DFT results

* Y4Ge7 (P21), In substituting for Ge (site 2 of 7), 1 in 28: DFT (r2SCAN) lattice constant a 5.871 Å, length of lattice vector b 11.80 Å, c-axis lattice parameter 7.460 Å, average bond length at the dopant site (3 nearest neighbors) 2.630 Å, change in cell volume per atom 1.000 %
* Ca<sub>4</sub>MgAg (P4/mmm, no. 123), Au<sub>Ag</sub>, 1 in every 4 substituted: rev-vdW-DF2 (remark: doubtful: it includes the strain energy of another functional's geometry) substitutional energy -1.07 eV